Calculated properties

gas-phase reaction CH3CHCCCH2 → CH2CCCH + CH3
functional: optB88-vdW//PBE0-D3(BJ)
remark: not checked against measurements
reaction enthalpy at 298 K: 340.1 kJ/mol

homogeneous gas reaction RhH(CO)$_{4}$ + OH → Rh(CO)$_{4}$ + H$_{2}$O (abstraction route)
functional: PBE0-D3(BJ)//ωB97X-D3(BJ)
remark: the same calculation in ωB97M-V missed its lab check on transition metals' reaction enthalpies
reaction enthalpy at 298 K: -207.3 kJ/mol

the gas-phase reaction AlI → Al + I
functional: ωB97M(2)//PBE0-D3(BJ)
remark: not checked against measurements
reaction enthalpy at 298 K: 361.2 kJ/mol

gas-phase protolysis WOCl4 + (CH3)2NNH2 → WO(CH3N(CH3)NH)Cl3 + HCl
functional: PBE0-D3(BJ)//ωB97X-D3(BJ)
remark: the same calculation in ωB97M-V missed its lab check on transition metals' reaction enthalpies
reaction enthalpy at 298 K: -39.1 kJ/mol

gas-phase reaction Y(nPr)3 → YH(nPr)2 + propene
functional: PBE0-D3(BJ)
remark: not checked against measurements
reaction enthalpy at 298 K: 114.1 kJ/mol
reaction entropy at 298 K and 1 bar: 176 J/(mol K)

gas-phase reaction SiHMe3 + NH3 → SiHMe2(NH2) + CH4
functional: CCSD(T)//PBE0-D3(BJ)
reaction enthalpy at 298 K: -56.4 kJ/mol

gas-phase ligand-exchange reaction In(CH$_{3}$)$_{3}$ + SiH$_{2}$Cl$_{2}$ → InH(CH$_{3}$)$_{2}$ + SiHCl$_{2}$CH$_{3}$
functional: PW6B95-D3(BJ)//ωB97X-D3(BJ)
remark: not checked against measurements
reaction enthalpy at 298 K: -38.7 kJ/mol

gas-phase reaction BiH2(iBu) → BiH3 + Me2C=CH2
functional: ωB97M(2)//PBE0-D3(BJ)
remark: not checked against measurements
reaction enthalpy at 298 K: 82.9 kJ/mol

the gas-phase reaction IrF6 + SiH4 → IrHF5 + SiH3F
functional: CCSD(T)//PBE0-D3(BJ)
remark: not checked against measurements
reaction enthalpy at 298 K: -141.2 kJ/mol

the gas-phase insertion AlF3 + SiH2 → Al(SiH2F)F2
functional: PW6B95-D3(BJ)//ωB97X-D3(BJ)
reaction enthalpy at 298 K: -183.9 kJ/mol

gas-phase reaction Nb(N(CH3)2)5 → Nb(N(CH3)2)4 + N(CH3)2
functional: r2SCAN+rVV10//PBE0-D3(BJ)
remark: not checked against measurements
reaction enthalpy at 298 K: 218.1 kJ/mol

gas-phase reaction HfEt4 + H2O → HfEt3(OH) + C2H6
functional: PBE0-D3(BJ)
remark: not checked against measurements
reaction enthalpy at 298 K: -189.6 kJ/mol
reaction entropy at 298 K and 1 bar: 9 J/(mol K)

the gas-phase reaction Zn(OtBu)2 + H2O → Zn(OH)(OtBu) + tBuOH
functional: ωB97M(2)//PBE0-D3(BJ)
remark: not checked against measurements
reaction enthalpy at 298 K: 3.3 kJ/mol

gas-phase reaction Ca(OtBu)2 → Ca(OH)(OtBu) + Me2C=CH2
functional: ωB97M-V//PBE0-D3(BJ)
remark: not checked against measurements
reaction enthalpy at 298 K: 61.5 kJ/mol
Gibbs energy of reaction at 298 K and 1 bar: 11 kJ/mol
Gibbs energy of reaction at 500 K and 1 bar: -26 kJ/mol
Gibbs energy of reaction at 700 K and 1 bar: -63 kJ/mol

homogeneous gas reaction VOCl$_{3}$ + SiH$_{3}$ → VOCl$_{2}$ + SiH$_{3}$Cl (abstraction route)
functional: r2SCAN-D4//ωB97X-D3(BJ)
remark: the same calculation in ωB97M-V missed its lab check on transition metals' reaction enthalpies
reaction enthalpy at 298 K: -90.8 kJ/mol

the gas-phase protolysis Al(CH3)2Cl + N2H4 → Al(NH2NH)(CH3)Cl + CH4
functional: ωB97M-V//ωB97X-D3(BJ)
reaction enthalpy at 298 K: -103.1 kJ/mol
Gibbs energy of reaction at 100 °C and 1 bar: -90.2 kJ/mol
Gibbs energy of reaction at 200 °C and 1 bar: -87.3 kJ/mol
Gibbs energy of reaction at 300 °C and 1 bar: -84.4 kJ/mol
Gibbs energy of reaction at 400 °C and 1 bar: -81.5 kJ/mol